Calculated properties

Calculations on Mn₂N₅Ti₃ (space group P4/mmm) with r2SCAN yield a largest atomic moment of 3.38 μB, a magnetisation of 0.00 T, a size of the spin polarisation at Fermi level of 0.00 % and a lead of parallel spins over the best other order of -46 meV per magnetic atom.
With r²SCAN+rVV10, we obtain for As₂Be₂Mn₂Te₁₀Zn₉ (space group P4̄m2) a largest atomic moment of 4.00 μB, a magnetisation of 0.00 T and a lead of parallel spins over the best other order of -437 meV per magnetic atom.
Calculations on S₅TaY₂ (space group P1̄) with r²SCAN+rVV10 yield a largest atomic moment of 0.28 μB, a magnetisation of 0.00 T and a lead of parallel spins over the best other order of -28 meV per magnetic atom.
Calculations on NiPd₆Sr₂ (space group R3̄m) with r2SCAN yield a largest atomic moment of 1.00 μB, a magnetisation of 0.10 T, a size of the spin polarisation at Fermi level of 15 % and a lead of parallel spins over the best other order of 5 meV per magnetic atom.
Calculations on NiRhTe₄ (space group P2₁/c) with r2SCAN yield a largest atomic moment of 0.73 μB, a magnetisation of 0.00 T, a size of the spin polarisation at Fermi level of 0.00 % and a lead of parallel spins over the best other order of -36 meV per magnetic atom.
With r2SCAN, we obtain for Ba₃O₅Ru (space group P4/ncc) a largest atomic moment of 0.89 μB, a magnetisation of 0.00 T and a lead of parallel spins over the best other order of -21 meV per magnetic atom.
Calculations on Ba3MnIr3O14 (space group Cm) with r2SCAN yield a largest atomic moment of 2.61 μB, a magnetisation of 0.00 T, a size of the spin polarisation at Fermi level of 0.00 % and a lead of parallel spins over the best other order of -16 meV per magnetic atom.
With r²SCAN+U, we obtain for MnVO3 (space group Cmcm) a largest atomic moment of 4.01 μB, a magnetisation of 0.94 T and a lead of parallel spins over the best other order of 4 meV per magnetic atom.
With r2SCAN, we obtain for Ag2SiO5 (space group P2) (remark: the magnetic order is undecided) a largest atomic moment of 0.57 μB, a magnetisation of 0.02 T and a size of the spin polarisation at Fermi level of 10 %.
Calculations on BiLaSiV₃ (space group R3̄m) with r2SCAN (remark: the magnetic order is undecided) yield a largest atomic moment of 2.29 μB, a magnetisation of 0.09 T and a size of the spin polarisation at Fermi level of 46 %.
Calculations on CoO₇SeW (space group Pmn2₁) with r²SCAN+U+rVV10 yield a largest atomic moment of 2.57 μB, a magnetisation of 0.00 T and a lead of parallel spins over the best other order of -6.3 meV per magnetic atom.
With r²SCAN+rVV10, we obtain for cubic NiSe₂ a largest atomic moment of 1.19 μB, a magnetisation of 0.00 T, a size of the spin polarisation at Fermi level of 0.00 % and a lead of parallel spins over the best other order of -124.9 meV per magnetic atom.
With r²SCAN+U, we obtain for O₆Sn₂VZn (space group R3) (remark: the magnetic order is undecided) a largest atomic moment of 2.23 μB, a magnetisation of 0.00 T, a size of the spin polarisation at Fermi level of 0.00 % and a lead of parallel spins over the best other order of -1 meV per magnetic atom.
Calculations on Mo₂O₆Zr (space group P2₁/c) with r2SCAN yield a largest atomic moment of 0.40 μB and a magnetisation of 0.00 T.
Calculations on CuO₃Ti (space group P1̄) with r²SCAN+U yield a largest atomic moment of 0.66 μB and a magnetisation of 0.00 T.
With r2SCAN, we obtain for CCrTa (space group P4/mmm) a largest atomic moment of 1.63 μB, a magnetisation of 0.00 T, a size of the spin polarisation at Fermi level of 0.00 % and a lead of parallel spins over the best other order of -83 meV per magnetic atom.
Calculations on CuNiO₃Zn (space group P2₁/c) with r²SCAN+U yield a largest atomic moment of 1.67 μB, a magnetisation of 0.00 T and a lead of parallel spins over the best other order of -41 meV per magnetic atom.
With r2SCAN, we obtain for CaFeIn₃O₄ (space group R3m) (remark: the magnetic order is undecided) a largest atomic moment of 3.73 μB, a magnetisation of 0.21 T and a lead of parallel spins over the best other order of 0.0 meV per magnetic atom.
With r2SCAN, we obtain for Cu₂FNbO₄ (space group Pma2) a largest atomic moment of 0.62 μB, a magnetisation of 0.00 T and a lead of parallel spins over the best other order of -27 meV per magnetic atom.
Calculations on AsIrO₅ (space group C2/c) with r²SCAN+rVV10 yield a largest atomic moment of 0.43 μB, a magnetisation of 0.00 T, a size of the spin polarisation at Fermi level of 0.00 % and a lead of parallel spins over the best other order of -17 meV per magnetic atom.
Calculations on Fe₂(S₂)(SO₄)₂·22H₂O (space group P1̄) with r²SCAN+rVV10 yield a largest atomic moment of 3.78 μB, a magnetisation of 0.00 T and a lead of parallel spins over the best other order of -80 meV per magnetic atom.
With r²SCAN+rVV10, we obtain for LuMgTiH7 (space group C2/m) a largest atomic moment of 0.41 μB, a magnetisation of 0.00 T and a size of the spin polarisation at Fermi level of 1 %.
Calculations on Cu₃O₅V (space group P1̄) with r²SCAN+U yield a largest atomic moment of 0.71 μB, a magnetisation of 0.00 T and a lead of parallel spins over the best other order of -41 meV per magnetic atom.
With r²SCAN+U+rVV10, we obtain for Mn(O₂)(OH)₂·2H₂O (space group P2₁/c) a largest atomic moment of 2.51 μB, a magnetisation of 0.00 T and a lead of parallel spins over the best other order of -27.7 meV per magnetic atom.